DFT results

Formula, Space group, Method, Result
LiBa2N (lithium barium nitride), "P4_2/nmc, no. 137", r²SCAN+rVV10, field gradient Vzz (Li) -0.44 ×10²¹ V/m²; field gradient's asymmetry (Li) 0.01; quadrupole coupling size (Li) 0.422 MHz; highest NQR line (Li) 0.211 MHz; field gradient Vzz (N) 0.85 ×10²¹ V/m²; field gradient's asymmetry (N) 0.16
Cs2SnF6 (cesium tin fluoride), "P-3m1, no. 164", DFT-r2SCAN, field gradient Vzz (Cs) 0.35 ×10²¹ V/m²; field gradient's asymmetry (Cs) 0.00; quadrupole coupling size (Cs) 0.029 MHz; highest NQR line (Cs) 0.006 MHz; field gradient Vzz (Sn) 2.94 ×10²¹ V/m²; field gradient's asymmetry (Sn) 0.00
Ti9NbAl2, P4/mmm, DFT-r2SCAN, field gradient Vzz (Nb) -4.87 ×10²¹ V/m²; field gradient's asymmetry (Nb) 0.00; quadrupole coupling size (Nb) 37.7 MHz; highest NQR line (Nb) 6.28 MHz; field gradient Vzz (Al) 0.33 ×10²¹ V/m²; field gradient's asymmetry (Al) 0.00
ErSi (erbium silicide), "Cmcm, no. 63", DFT-r2SCAN, field gradient Vzz (Si) -2.70 ×10²¹ V/m²; field gradient's asymmetry (Si) 0.61